1. hexagonal Ti2CS (#194): PBEsol, Reuss's bound at 300 K Reuss bulk modulus at 300 K by PBEsol 188 GPa; vs experiment: bulk modulus = 191 GPa (powder, 298 K, high-pressure XRD)
2. spinel magnesium scandium sulfide: PBEsol, Reuss's bound at 300 K Reuss bulk modulus at 300 K by PBEsol 72.6 GPa
3. orthorhombic DyIrSi2 (#63): PBEsol, Reuss's bound at 300 K Reuss bulk modulus at 300 K by PBEsol 137 GPa
4. LiZn2 (Cmmm): PBEsol, Reuss's bound at 300 K Reuss bulk modulus at 300 K by PBEsol 51 GPa
5. hexagonal Zr5Bi3As (#193): PBEsol, Reuss's bound at 300 K Reuss bulk modulus at 300 K by PBEsol 100.4 GPa
6. alpha-ruthenium tetraphosphide: PBEsol, Reuss's bound at 300 K Reuss bulk modulus at 300 K by PBEsol 160 GPa
7. orthorhombic ScCoC2 (#38): PBEsol, Reuss's bound at 300 K Reuss bulk modulus at 300 K by PBEsol 169.2 GPa
8. tetragonal Hf2MoB2 (#127): PBEsol, Reuss's bound at 300 K Reuss bulk modulus at 300 K by PBEsol 213 GPa